a-Ga-Zn-O (cation ratio Ga:Zn = 2:1), Zn atom (neighbours O at 1.87, 1.89 and 1.91 Å; nearest metal Ga at 2.91 Å; 3.47 Å from the defect) at an O vacancy (charge +2; the missing O was bonded to 3 Ga; nearest metals Ga at 1.9 Å, Ga at 1.9 Å, Ga at 2.1 Å, Ga at 3.2 Å and Zn at 3.5 Å) by r²SCAN (remark: such values missed their lab check; a learned potential made the glass; includes a lasting rearrangement of the glass) => C_Q(⁶⁷Zn) 53.4 MHz, quadrupole asymmetry parameter η 0.22
ZnF2(110) with one added ZnF2 unit, reaction Zn(OCH3)* + F* → ZnF(OCH3)(g) at the added Zn atom (originally bonded to 5 F), 1.65 nm² cell by ωB97M-V//r2SCAN+rVV10 (remark: not checked against measurements) => E_des of the etch product 2.71 eV
orthorhombic Si2CN4 [Aea2, No. 41], yttrium dopant on a silicon site (YSi) by HSE (remark: not checked against measurements) => zero-phonon energy for electron capture at a centre of charge 0 4.98 eV, Franck-Condon shift dFC for capture of an electron by a center of charge 0 1.13 eV, mean phonon energy ħω for electron capture at q = 0 91 meV, configuration-coordinate crossing-point barrier for electron capture by the 0 charge state 3.27 eV, vertical emission energy for radiative electron capture by the 0 state 3.85 eV, photoluminescence linewidth at 300 K for recombination of a conduction-band electron with the defect in charge state 0 0.78 eV
bixbyite In2O3 [Ia-3], Al on In's site next to N on O's site, charge 0, spin 1/2, on the In site with 6 O at a mean 2.18 Å, about C1 symmetry, nucleus: N with 1 Al at 2.01 Å and 3 In at 2.16 to 2.47 Å, part of the defect and with the most spin by HSE => isotropic ¹⁴N hfcc 22.4 MHz, nitrogen-14 anisotropic hyperfine parameter (A∥ − a)/2 36.2 MHz, ¹⁴N quadrupole coupling constant e²qQ/h 5.48 MHz, η 0.09, N↑ − N↓ in the atom's Voronoi cell 0.826 electrons, s-orbital spin population in the atom's PAW sphere 0.018 electrons
(0001) GaN capped with Al2O3, Al atom (bonded to 1 H at 1.66 Å and 5 O at 1.80 to 2.01 Å; bonded to the added H; 3.6 Å into the amorphous Al2O3 from the interface at the N face (000-1) of GaN) at interstitial H (charge -1; 3.2 Å into the amorphous Al2O3 from the interface at the N face (000-1) of GaN) in a stack by HSE (remark: one small model of the interface; the glass has partly ordered; includes a wider rearrangement of the stack) => ground-state IAO charge of Al 1.18 e
B on Cu's site in amorphous Cu50Zr50, mean over sites by r²SCAN (remark: a learned potential made the glass) => electrons lost by B according to Bader charge analysis -1.54 e, Bader atomic volume of B 14.6 Å³, atomic magnetic moment of B 0 Bohr magnetons, distance from B to its nearest neighbor 2.33 angstrom
a Si vacancy near the interface of Al2O3 on 4H-SiC(0001), 4.0 Å into the 4H-SiC from interface 2, the C face, (000-1), of 4H-SiC against Al2O3, at a site bonded to 4 C by TASK (remark: one site in one model; shallow levels aren't counted; the defect moves or rebonds away from this site; includes a wider rearrangement of the stack; involves a charge that breaks a bond of the interface's own) => q(EF = E_VBM), 4H-SiC 2 e, stable charge state at the CBM of 4H-SiC -3 e
(0001)-oriented α-Al2O3 with a hydroxylated surface, 15.3 bridge-bonded OH per nm², reaction O-H* + FeCp2 → O-Fe(C5H5)* + CpH (first ligand exchange), in-plane supercell area 1.37 nm² by RPBE//r2SCAN+rVV10 (remark: not checked against measurements) => adsorption energy before reaction (negative if bound) 0.21 eV, reaction energy after desorption of the gaseous product, relative to the separated reactants 2.33 eV, E(separated products, best site found) − E(separated reactants) 1.97 eV, ΔE_rxn from the separated reactants to the adsorbed products, prior to desorption 2.61 eV, desorption energy of the gaseous product -0.27 eV
C diffusion along the Σ11 (332)[1-10] symmetric tilt grain boundary in fcc Cu by RPBE (remark: the same calculation in r2SCAN missed its lab check) => interstitial C migration energy along [1-10] 0.59 eV, interstitial C migration energy along [11-3] 1.49 eV
unmodified gold (111), ordered monolayer of the phosphonic acid C11H26NO3P (R-PO(OH)2 → RPO3H* + ½ H2, R = 11-aminoundecyl) by BEEF-vdW on rev-vdW-DF2 geometries (remark: this kind of calculation missed its lab check; without the herringbone reconstruction) => packing density with the lowest energy per molecule among 3.43, 3.92 and 4.58 3.43 molecules/nm²
hexagonal TaN [P-62m, No. 189], interstitial manganese diffusion by RPBE on r2SCAN geometries (remark: not checked against measurements; a lower path may be missing) => energy barrier for migration parallel to [001] 1.36 eV, upper limit on the migration energy for diffusion in all three dimensions 1.70 eV
clean Ge(100)-p(2×2) surface with asymmetric dimers, F atom (bonded to W; one of 5 alike) of intact adsorbed WF6, θ = 0.78 nm⁻² by r2SCAN ΔSCF on r2SCAN+rVV10 geometries (remark: not checked against measurements; partly dissociated, with a bond stretched by over 18%; less sure, as electrons probably drifted into a level that the hole pulls down) => EB(F 1s) − EB(F 1s, F bonded to W in WF6 gas) -3.45 eV, electronic relaxation part of the fluorine 1s XPS shift, referenced to F attached to W in WF6 vapour -2.03 eV
S-doped AlN (P63mc, 6.25% of N sites substituted, 3.0×10²¹ cm⁻³), periodic neutral impurities, r2SCAN lattice of the undoped host, spin-orbit coupling neglected by HSE06 on r2SCAN geometries (remark: not checked against measurements) => VBM shift upon doping, with host-core alignment -0.058 eV, band-unfolding weight of the VBM state 96 %, S character at the top of the valence band 7.2 %, valence band edge spin splitting (minority minus majority) 0.032 eV, dopant-induced CB edge shift (host-core reference) -0.043 eV, retained spectral weight at the conduction band minimum (CBM) 54 %
a-In-Ga-O (cation ratio In:Ga = 3:1), O atom (bonded to 3 In and 1 Ga; 2.86 Å from the defect) at an O vacancy holding one H (charge +1; as H on metal; the missing O was bonded to 4 In; nearest metals In at 2.2 Å, In at 2.4 Å, In at 2.6 Å, In at 2.7 Å and Ga at 2.9 Å) by r²SCAN (remark: not checked against measurements; a learned potential made the glass; without the cell's charged background, about 0.2 eV higher per unit of positive charge; with the core hole its sign may differ) => initial-state ΔBE(O 1s) vs. the O mean in the defect-free film 0.14 eV, initial-state O 1s core-level shift (CLS) from the same atom's binding energy in the pristine structure -0.24 eV
Al–N bond cleavage in AlF2(H2O)-NHAl(OH)2(H2O) (a cluster model of AlN) by OH⁻ in aqueous solution, 3 additional explicit water molecules, 1 M etchant, hydrolysis by ωB97M-V/C-PCM//B3LYP-D4 (remark: this method missed its lab check; the change with temperature is unreliable; the metal has fewer neighbors than in many solids, so may react far more easily than its film; the metal may hold too few waters; ωB97M-V's barriers on metals are below measured ones; forms with a further bridge, which can be much lower, were left out) => base-10 logarithm of the per-bond Eyring rate in s⁻¹ at 80 °C and an etchant concentration of 1 mol L⁻¹ 9.0
amorphous In-Ga oxide (In:Ga = 2:1), O atom (bonded to 4 In; 3.40 Å from the defect) at interstitial H (charge +1; as a hydroxyl; nearest metals In at 2.3 Å, In at 2.5 Å, In at 2.8 Å, In at 2.8 Å and In at 2.8 Å) by LAK on r2SCAN geometries (remark: such values missed their lab check; a learned potential made the glass) => NQCC C_Q for ¹⁷O -1.21 MHz